Simulation summary

compound; space group; system; observed; method; remark; formation energy [eV/atom]
c-boron arsenide; -; -; -; PBE; -; -0.03
ordered Hf0.25Ti0.75Si; Pmm2; -; -; PBE; -; -0.49
La6CdInC2; P4/mmm; -; -; PBE; doubtful: it includes the strain energy of another functional's geometry; -0.19
ilmenite-type MnZnO3; -; -; -; PBE+U; -; -1.81
ordered Ga0.625Al0.375N; P3m1; -; -; PBE; -; -0.78
ordered Mg0.25Cd0.25Zn0.5Te; Cm; -; -; r2SCAN; doubtful: it includes the strain energy of another functional's geometry; -0.67
Cr4NdP2; P42/mnm; -; -; PBE; -; -0.49
AlFe3Mo3Ge; Pm; -; -; PBEsol; doubtful: it includes the strain energy of another functional's geometry; 0.01
In4PAsSb2; R3m; -; -; PBE; -; -0.14
WHfSi4; Cmmm; -; -; MACE-MPA-0 (machine-learned potential); -; -0.30
CuAgAs2S2; Pmn21; -; -; r2SCAN+D4; -; -0.20
Al2GaSc2Sb5; Cc; -; -; LDA; doubtful: it includes the strain energy of another functional's geometry; -0.25
alpha-ditungsten carbide; P-3m1; -; formation enthalpy = -26.4 kJ/mol, or -0.0912 eV/atom (298 K); PET-OMAD-S (machine-learned potential); -; -0.01
scheelite-type hafnium germanate; -; -; -; PW91; doubtful: it includes the strain energy of another functional's geometry; -2.66
VBiO3; R3m; -; -; r2SCAN; doubtful: it includes the strain energy of another functional's geometry; -1.90
LaCa3Ge8; P-4m2; -; -; PET-OMat-S (machine-learned potential); -; -0.46
PbLiGe; P63/mmc; -; -; MACE-MPA-0 (machine-learned potential); -; -0.04
ordered Sn0.125Ge0.875S0.25Se0.75; Pm; -; -; rev-vdW-DF2; -; -0.31
Sc2LaS4Br; P4/mmm; -; -; PBEsol; -; -1.90
MnP-type palladium monogermanide; Pnma; -; -; r2SCAN; doubtful: it includes the strain energy of another functional's geometry; -0.42
NbSr3LiO6; R-3c; -; -; PW91; -; -3.03
WAlCN; P3m1; -; -; WC; doubtful: it includes the strain energy of another functional's geometry; -0.27
Cd4HgS5; R3m; -; -; PET-OMat-S (machine-learned potential); -; -0.54
B8N7Sb; Fmm2; -; -; LDA; -; -0.62
GeSc2SeTe3; -; sheet; -; PBEsol; -; -0.96
ordered Mg0.5Cd0.5S; P4/mmm; -; -; revPBE+D3(BJ); -; -1.19
Ag2AuRu; Pmm2; -; -; optB88-vdW; -; 0.34
Ru3MoTa2Si3; Amm2; -; -; PET-OMAD-S (machine-learned potential); -; -0.61
Zn4PbS5; I4/mmm; -; -; PBEsol; -; -0.43
LaAlO3; I4/mcm; -; La2Al2O6 (R-3c): formation enthalpy = -3588 kJ/mol (298 K); BLYP; doubtful: it includes the strain energy of another functional's geometry; -3.46
MoTiN2; P63/mmc; -; -; revPBE; doubtful: it includes the strain energy of another functional's geometry; -0.97
Mg4As2S; P-6m2; -; -; PBEsol; -; -0.64